Computed values

Compound & Symmetry & System & Theory & Remark & Result \\
\hline
Cu2O(100) with 5.6 bridging OH per 100 Å² (model for the native oxide on copper) & - & reaction O-H* + HfCl4 → O-HfCl3* + HCl at a full inhibitor layer of 3-hexyne (bound by hexyne + H* → C6H11*; 2.8 per nm²), lateral cell area 1.43 nm², under 10 Pa of gas & transition-state theory on r2SCAN+rVV10 & not checked against measurements; a higher saddle may lie on the way; an unconfirmed saddle; the rate leaves out the wait in a deeper state, so may be far too fast; with estimated vibrations & common logarithm of the net per-site reaction rate in s⁻¹ at 250 °C, competition from other reactions ignored 4.1 \\
non-crystalline In–Ga–Zn oxide with [In]:[Ga]:[Zn] = 4:2:3 & - & In atom (bonded to 5 O; 3.17 Å from the defect) at interstitial H (charge +1; as a hydroxyl; nearest metals Zn at 2.3 Å, Zn at 2.4 Å, Zn at 2.8 Å, In at 2.9 Å and Zn at 2.9 Å) & r2SCAN meta-GGA & not checked against measurements; a learned potential made the glass; without the cell's charged background, about 0.2 eV higher per unit of positive charge; with the core hole its sign may differ & initial-state In 1s core-level binding energy shift relative to the In average in the defect-free film 0.04 eV; change in the atom's initial-state In 1s binding energy on introducing the defect 0.06 eV \\
the gas-phase dissociative electron attachment e⁻ + RuO2(OH) → RuO(OH) + O⁻ & - & - & ωB97M-V//ωB97X-D3(BJ) & not checked against measurements; unsure, as CCSD(T) disagrees; a ground state's spin is unsure & 0 K thermochemical threshold energy 2.90 eV \\
low-density a-InGaZnO4 (ρ = 4.75 g/cm³) & - & O atom (neighbours In at 2.13 Å (which has 4 O), In at 2.13 Å (5 O), Zn at 2.17 Å (4 O), In at 2.27 Å (5 O); 2.28 Å from the defect) at an O vacancy (charge +2; the missing O was bonded to 3 In and 1 Ga; nearest metals In at 2.4 Å, In at 2.6 Å, Ga at 2.7 Å, In at 3.0 Å and Zn at 3.6 Å) & r2SCAN meta-GGA & not checked against measurements; a learned potential made the glass; the structure isn't a minimum in HSE06; includes a lasting rearrangement of the glass; without the cell's charged background, about 0.2 eV higher per unit of positive charge; with the core hole its sign may differ & initial-state O 1s core-level binding energy shift relative to the O average in the defect-free film 0.69 eV; change in the atom's initial-state O 1s binding energy on introducing the defect 0.69 eV \\
amorphous In-Ga-Zn oxide (In:Ga:Zn = 4:1:1) & - & In atom (neighbours O at 2.08, 2.12, 2.18, 2.20, 2.23 and 2.37 Å; nearest metal Zn at 3.15 Å; 2.9 Å from the defect) at interstitial H (charge +1; as a hydroxyl; nearest metals In at 2.4 Å, In at 2.8 Å, In at 2.8 Å, In at 2.9 Å and Ga at 3.0 Å) & LAK on r2SCAN geometries & such values missed their lab check, which had only other elements; a learned potential made the glass & ¹¹⁵In quadrupolar coupling constant C_Q -221 MHz; quadrupole asymmetry parameter η 0.78 \\
monoclinic hafnium oxide & - & N–H defect pair (N(i)–H(i)), total magnetic moment 1 μB for q = +1 and 0 μB for q = 0, metastable configuration at q = +1 & DD-r2SCAN & one charge is never the lowest (negative U); the host also self-traps holes; from an extrapolated curve; such barriers missed their lab check, and real ones can be far lower & classical barrier for hole capture at charge state 0 (configuration-coordinate diagram) 0.04 eV \\
gas-phase dissociative electron attachment e⁻ + Nb(OEt)5 → Nb(OEt)4 + OEt⁻ & - & - & PBE0-D3(BJ)//ωB97X-D3(BJ) & not checked against measurements & 0 K thermochemical threshold energy 2.20 eV \\
Co(tmeda)Cl adsorbed on Si-terminated CoSi2(111) & - & tmeda: tetramethylethylenediamine & rev-vdW-DF2 & some starts fell apart, so it may be short-lived & nearest-neighbour Co_ads–Si_surf distance 2.33 angstrom; nearest-neighbor distance from adsorbate Co to surface Co 2.68 angstrom; nearest-neighbour N_ads–Si_surf distance 2.27 angstrom; nearest-neighbour Cl_ads–Si_surf distance 2.23 angstrom; longest C-N bond length in the adsorbate 1.49 angstrom; intra-adsorbate C–C bond length 1.52 angstrom \\
Ru(cyclo[CCHCHCHCHCH]) adsorbed on Ru(10-11) & - & - & rev-vdW-DF2 & this method missed its lab check & formation energy (reference species: Ru(s), CH4(g), H2(g)) 5.27 eV \\
yttrium monosilicide & Cmcm & migration of a lattice Si atom into a neighboring V_Si site, 2.5 Å hop along (0, -0.15, -0.5) in fractional coordinates & PBEsol + a wind-force scattering model & the same calculation in r2SCAN missed its lab check; not relaxed in its magnetic state; its sign is often wrong in transition metals & electromigration wind-force coefficient K, Z*_wind × ρ, with j parallel to the jump vector (negative = force in the direction of electron flow) 82 μΩ-cm \\
SiO2/4H-SiC(1-100) stack & - & Si atom (bonded to 1 F at 1.59 Å and 3 C at 1.86 to 1.87 Å; bonded to the added F; 0.3 Å into the 4H-SiC from the interface) at a Si dangling bond (backed by three C) with added F (charge 0; 0.5 Å into the amorphous SiO2 from the interface) in a stack & PBEsol ΔSCF on HSE06 geometries & atoms' shifts narrowly missed their lab check; one small model of the interface; the frozen core made Si's shifts 12% too large in test molecules & Si 2p BE shift vs. the same atom without the defect 0.82 eV; initial-state component of the Si 2p CLS vs. the same atom in the defect-free cell 0.66 eV; final-state relaxation contribution to the Si 2p BE shift vs. the same atom with no defect 0.16 eV \\
Ti(OMe)4 adsorbed on hydroxylated α-Al2O3(0001), with 15.3 bridging OH per nm² & - & adsorbed as the whole molecule, 0.73 per square nanometre & RPBE-D3//r2SCAN+rVV10 & not checked against measurements; counts from the monomer, though the vapour can be largely dimers & E_slab+ads − E_slab − E_ads,free -1.31 eV \\
bare TiN(100) & - & N atom (bonded to 2 C and Hf, and to Ti of the surface; N-C 1.46 to 1.47 Å, N-Hf 2.20 Å, N-surface Ti 2.29 Å; one of 2 alike) of intact adsorbed Hf(NMe2)4, coverage 0.86 per nm² & PBEsol ΔSCF on r2SCAN+rVV10 geometries & not checked against measurements; the hole is probably overscreened in this small cell & BE(N 1s) + Φ(adsorbate-free surface) − BE(N 1s, N bonded to 2 C and Hf in Hf(NMe2)4 gas) -1.00 eV \\
a-SiO2 with 2.1 OSiMe3/nm² and 2.1 OH/nm² & - & etch step (*O)3Si(OH) + HF(g) → (*O)3SiF + H2O(g) (HF replacing OH), Si center with Si-O distances of 1.60, 1.61, 1.62 and 1.65 Å before reaction, 1.62 Å bond cleaved, 1.45 nm² simulation cell & HSE06-D3(BJ)//r2SCAN+rVV10 & not checked against measurements; one patch of a glass that a learned potential made; one site of one small amorphous model & energy change on adsorption of the intact reactant (negative if bound) -0.46 eV; ΔE_rxn with reactants and products at infinite separation -0.07 eV; energy of reaction from infinitely separated reactants to surface-bound products prior to desorption -0.62 eV; desorption energy of the gas-phase product 0.55 eV \\
bare RuAl(110) & - & C atom (bonded to 2 H, N and C; one of 2 alike) of intact adsorbed HNEt2, coverage 1.00 per nm² & RPBE ΔSCF on r2SCAN+rVV10 geometries & not checked against measurements; the hole is probably overscreened in this small cell & core-level C 1s binding-energy shift (relative to C bonded to 2 H, N and C in gaseous HNEt2, after adding the adsorbate-free surface's work function) -0.42 eV \\
sinoite (disilicon dinitride oxide) & - & vacancy–O defect pair (VSi–ON), charge 0, spin 1/2, about C1 symmetry, nucleus: Si with 1 O at 1.61 Å and 3 N at 1.69 to 1.79 Å, 2.51 Å from the atom with the most spin & PBEsol on HSE06 geometries & - & Voronoi spin population of the atom 0.014 electrons \\
SiMe3(NMe2) adsorbed on Co(0001), with a full layer of H in fcc hollows & - & adsorbed as the whole molecule, 1.19 per square nanometre & r2SCAN+rVV10 & - & shortest adsorbate-surface H(ads)···Co(surf) contact (non-bonded) 2.96 angstrom; largest change in Si-N bond length on adsorption 0.015 angstrom \\
reaction MoO(C2H5)Cl2* + H* → MoOCl2* + C2H6* on the Mo(110) surface & - & - & rev-vdW-DF2 & this method puts whole depositions too far uphill & energy change of the surface reaction, each species adsorbed on its own 0.48 eV \\
gallium arsenide & - & vacancy–N defect pair (VAs–NAs), charge 0, spin 1/2, about C1 symmetry, nucleus: Ga with 1 N at 2.04 Å and 3 As at 2.49 to 2.50 Å, 3.41 Å from the atom with the most spin & PBEsol on HSE06 geometries & this charge is never the stable one; the isotropic part lacks core polarization & isotropic hyperfine parameter a(⁶⁹Ga) 105 MHz; anisotropic part (A∥ − a_iso)/2 of the ⁶⁹Ga hyperfine interaction 4.28 MHz \\
adlayer of RhCp on Rh(111) & - & 1.57 nm² surface supercell & r2SCAN+rVV10//rev-vdW-DF2 & not checked against measurements; lies above a mixture of thinner and denser layers in rev-vdW-DF2; the slab's lower magnetic state isn't used & E_form per adsorbate (mean, 1.3 nm⁻², reference states Rh(s), CH4(g), H2(g)) 5.65 eV; E_form per adsorbate (mean, 5.1 nm⁻², reference states Rh(s), CH4(g), H2(g)) 6.31 eV \\
CaNi2Si2 (calcium nickel silicide) & I4/mmm & DFT-r2SCAN optimised crystal structure & HSE06 + Boltzmann transport with a constant mean free path & the same calculation in r2SCAN missed its lab check & low-field ordinary Hall constant at 295 K for a field applied along the a direction (positive if hole-like) 0.148 ×10⁻¹⁰ m³/C; ordinary Hall coefficient R0 in the low-field limit (T = 295 K, H ∥ c, negative for electrons) 1.05 ×10⁻¹⁰ m³/C; direction-averaged ordinary low-field Hall coefficient RH at 295 K (negative for electrons) 0.449 ×10⁻¹⁰ m³/C \\
near-interface Si dangling bond with three Si back-bonds at HfO2/Si(001) & - & 0.6 Å into the Si from interface 1, the upper (001) face of Si against HfO2, total charge +1, reaction: among the atoms of Si-H + H on an anion, a step that breaks Si-H and O-H and forms Si-H and O-H & HISS & one path at one site in one model; a more direct path may be much lower; the reactants have a lower arrangement; the same calculation in HSE06 missed its lab check & ΔE‡ (forward) 1.55 eV \\
isolated Ti atom on unsupported graphene with a tetravacancy centred on one C site, its three neighbours also missing & - & - & r2SCAN+rVV10 & not checked against measurements; the atom falls into the opening, which then holds it; a hop in from further out wasn't calculated; leaving the opening costs more & penetration barrier through the sheet from the landing site 0.00 eV \\
monoclinic zirconia & P21/c & substitutional Nb impurity at the Zr site (NbZr), lowest-energy structure taken separately for each charge & HSE06 hybrid DFT & the supercell may bias an open shell's anisotropy; not checked against measurements & hydrostatic strain-induced shift in formation energy for charge state q = -1 at ΔV/V = -1.5%, with EF at the valence band maximum 29 meV; hydrostatic strain-induced shift in formation energy for charge state q = -1 at ΔV/V = +1.5%, with EF at the valence band maximum -7 meV; formation energy at -2% (001) biaxial strain relative to the unstrained crystal, charge state -1, Fermi level at the valence band maximum 125 meV; formation energy at +2% (001) biaxial strain relative to the unstrained crystal, charge state -1, Fermi level at the valence band maximum -95 meV; formation energy change ΔE_form at the VBM for defect charge -1 (uniaxial stress ∥ [100], -1% strain) 48 meV; formation energy change ΔE_form at the VBM for defect charge -1 (uniaxial stress ∥ [100], +1% strain) -46 meV \\